First-principles data

## near-interface Si dangling bond with three C back-bonds at Al₂O₃/4H-SiC(0001), 0.8 Å into the 4H-SiC from interface 1, the Si face, (0001), of 4H-SiC against Al2O3, total charge 0, reaction: Si• + NH3 → Si-NH2 + H
LC-ωPBE results
remark: one path at one site in one model; an end point may not be fully relaxed; the path dips below its start; not checked against measurements
EFS − EIS: -0.58 eV

## a Ga dangling bond (backed by two As and one O) near the interface of Al2O3 on Ga-terminated GaAs(001), 0.8 Å into the GaAs from interface 1, the upper cation-terminated (001) face of GaAs against Al2O3, total charge 0, reaction: among the atoms of Ga-H + H′2, a step that breaks Al-H and H-H and forms Ga-H and H-H
hybrid DFT (HSE06) results
remark: one path at one site in one model; the start was held apart, and is no minimum; not checked against measurements
EFS − EIS: -0.95 eV

## threefold-coordinated Si atom with one dangling bond and three C neighbours, near the interface between SiO₂ and the polar (0001) and (000-1) faces of 4H-SiC (model no. 3), 0.6 Å into the 4H-SiC from interface 1, the Si face, (0001), of 4H-SiC against SiO2, total charge 0, reaction: Si• + H2O → Si-OH + H
hybrid DFT (HSE06) results
remark: one path at one site in one model; the released atom ends up bonded, not free; not checked against measurements
EFS − EIS: -2.29 eV

## an O vacancy near the interface of orthorhombic HfO2(100) on amorphous SiO2, 0.3 Å into the orthorhombic HfO2 from interface 1, total charge +2, reaction: H in the O vacancy + H on a nearby anion → the vacancy + H2
DFT (r2SCAN) results
remark: one path at one site in one model; an end point may not be fully relaxed; the path dips below its end; not checked against measurements
EFS − EIS: -0.33 eV

## N vacancy near the SiO₂/GaN interface, polar faces of GaN, 0.7 Å into the GaN from interface 2, the N face, (000-1), of GaN against SiO2, total charge +1, reaction: among the atoms of the N vacancy + H2, a step that breaks Ga-H and Si-H and forms Ga-H and Si-H
HISS results
remark: one path at one site in one model; the products have a lower arrangement; not checked against measurements
EFS − EIS: 0.57 eV

## N dangling bond (backed by two Si and one Ga) near the interface of Si₃N₄ on the polar faces of Al₀.₂₅Ga₀.₇₅N, 1.4 Å into the amorphous Si3N4 from interface 1, the metal face, (0001), of Al0.25Ga0.75N against Si3N4, total charge 0, reaction: N-H → bare N + H on a nearby anion
RPBE results
remark: one path at one site in one model; not checked against measurements
EFS − EIS: 0.96 eV

## regular O atom near the interface of SiO2 on Si0.75Ge0.25(001) strained to Si, 0.5 Å into the amorphous SiO2 from interface 2, total charge +1, reaction: H in a bond of the channel → H on the interface's O
HISS results
remark: one path at one site in one model; an end point may not be fully relaxed; the reactants have a lower arrangement; not checked against measurements
EFS − EIS: 0.16 eV

## oxygen vacancy near the a-Al₂O₃/a-SiO₂ interface, 5.2 Å into the amorphous Al2O3 from interface 1, total charge 0, reaction: among the atoms of the O vacancy + H2, a step that breaks Al-O, Al-H, Al-H, Al-O, Al-H and Al-O and forms Al-O, Al-O, Al-O and Al-H
DFT (r2SCAN) results
remark: one path at one site in one model; the products have a lower arrangement; the end differs between HSE06 and r2SCAN; not checked against measurements
EFS − EIS: 0.62 eV

## near-interface Si dangling bond (back bonds: 2 Si, 1 O) in HfSiO₄ on Si(001), 0.7 Å into the Si from interface 1, the upper (001) face of Si against HfSiO4, total charge 0, reaction: Si• + H2O → Si-OH + H
DFT (r2SCAN) results
remark: one path at one site in one model; the start was held apart, and is no minimum; the released atom ends up bonded, not free; the path dips below its start; not checked against measurements
EFS − EIS: -0.81 eV

## near-interfacial nitrogen vacancy in the Al₂SiO₅/GaN(0001) system, 4.1 Å into the GaN from interface 1, the Ga face, (0001), of GaN against Al2SiO5, total charge +1, reaction: the N vacancy + H2 → 2 H on its cations
HISS results
remark: one path at one site in one model; the H2 is bound to the site; not checked against measurements
EFS − EIS: -2.00 eV

## a regular O atom near the interface of Si4O5N2 on Si(001), 0.2 Å into the Si from interface 1, total charge +1, reaction: H in a bond of the channel → H on the interface's O
HISS results
remark: one path at one site in one model; an end point may not be fully relaxed; the reactants have a lower arrangement; not checked against measurements
EFS − EIS: -0.25 eV

## a Si dangling bond (backed by two Ge and one O) near the interface of HfO2/SiO2 on Si0.75Ge0.25(001) strained to Si, 0.4 Å into the Si0.75Ge0.25 from interface 4, the lower (001) face of Si0.75Ge0.25 against SiO2, total charge 0, reaction: Si-H + H2S → Si-SH + H2
HISS results
remark: one path at one site in one model; the products have a lower arrangement; not checked against measurements
EFS − EIS: 0.57 eV

## ordinary Al–O bond near the interface between the Al₂O₃ film and the Si(001) surface, 1.8 Å into the amorphous Al2O3 from interface 1, the upper (001) face of Si against Al2O3, total charge 0, reaction: Al-O + H2O → Al-OH + H-O
RPBE results
remark: one path at one site in one model; an end point may not be fully relaxed; the path dips below its start; not checked against measurements
EFS − EIS: -0.35 eV

## V_O defect in the vicinity of the interface between HfO₂/SiO₂ and Si₀.₅Ge₀.₅(001) coherently strained to Si, 0.3 Å into the Si0.5Ge0.5 from interface 1, the upper (001) face of Si0.5Ge0.5 against SiO2, total charge 0, reaction: Si-Si + HF → Si-F + H-Si
r2SCAN+rVV10 results
remark: one path at one site in one model; an end point may not be fully relaxed; the path dips below its start; not checked against measurements
EFS − EIS: -0.79 eV

## near-interfacial nitrogen vacancy in the Al₂O₃/Al₀.₂₅Ga₀.₇₅N(0001) system, 6.1 Å into the Al0.25Ga0.75N from interface 2, the N face, (000-1), of Al0.25Ga0.75N against Al2O3, total charge +1, reaction: the N vacancy + H2 → 2 H on its cations
DFT (r2SCAN) results
remark: one path at one site in one model; the H2 is bound to the site; the start was held apart, and is no minimum; not checked against measurements
EFS − EIS: -1.85 eV